Simulation summary

[r2SCAN on HSE06 geometries] monoclinic hafnium(IV) oxide, substitutional magnesium on the hafnium site next to substitutional tin on the hafnium site, charge -1, spin 1/2, about C1 symmetry, nucleus: O with 3 Hf at 2.03 to 2.16 Å, 2.81 Å from the atom with the most spin (remark: this charge is never the stable one; in a test radical the isotropic part was over 25% off the all-electron value): isotropic hyperfine interaction with the oxygen-17 nucleus = -9.43 MHz, anisotropic part b of the ¹⁷O hyperfine interaction (A∥ = a_iso + 2b) = -8.68 MHz
[HSE] α-aluminum(III) oxide (#167), substitutional germanium on the aluminum site next to substitutional hafnium on the aluminum site, charge -1, spin 1/2, about C3 symmetry, nucleus: O with 4 Al at 1.81 to 2.02 Å, 4.2 Å from the atom with the most spin, mean of 3 alike: isotropic hyperfine interaction with the oxygen-17 nucleus = -3.45 MHz, anisotropic part b of the ¹⁷O hyperfine interaction (A∥ = a_iso + 2b) = -0.43 MHz, Voronoi atomic spin population ρ = 0.002 electrons, p-orbital spin population in the atom's PAW sphere = 0.001 electrons
[HSE] m-zirconium(IV) oxide, substitutional fluorine on the oxygen site next to substitutional scandium on the zirconium site, charge +1, spin 1/2, on the O site with 3 Zr at a mean 2.09 Å, about C1 symmetry, nucleus: O with 3 Zr at 2.05 to 2.17 Å, 2.74 Å from the atom with the most spin: isotropic hyperfine interaction with the oxygen-17 nucleus = -6.02 MHz, anisotropic part b of the ¹⁷O hyperfine interaction (A∥ = a_iso + 2b) = -6.97 MHz, ¹⁷O quadrupolar coupling constant CQ = 0.73 MHz, electric field gradient asymmetry parameter = 0.48, Voronoi atomic spin population ρ = 0.039 electrons, s-projected spin magnetization within the atom's PAW sphere = 0.001 electrons